[PBEsol] Fe2Co3PtNi2 [Pmmm]: longest Ni bond length in the first coordination shell = 2.553 Å
[MACE-MPA-0 (machine-learned potential)] Hf2InSc2N5 [R-3m]: shear modulus (VRH average) = 61.32 GPa, Hill Young's modulus EH = 160.7 GPa, elastic stiffness coefficient c11 = 335.7 GPa, elastic stiffness coefficient c12 = 103.0 GPa, elastic stiffness coefficient c13 = 46.11 GPa, elastic stiffness coefficient c33 = 241.9 GPa
[PBE+D3(BJ)] AgH4BiO4 [P2/m]: atomic volume = 11.2 A^3/atom
[PBEsol] VBiO4 [P4/nbm], +2% (001) biaxial strain: length of lattice vector a = 5.698 Å, c-axis length = 4.703 Å, crystallographic density Dx = 7.047 g/cc, ⟨dNN⟩ = 1.854 Å, shortest center-to-vertex distance in the O coordination polyhedron = 1.731 Å, longest O bond length in the first coordination shell = 1.731 Å; vs lab value: unstrained VBiO4 (pucherite, Pbcn): density = 6.63 g/cm³ (calculated from unit cell, X-ray)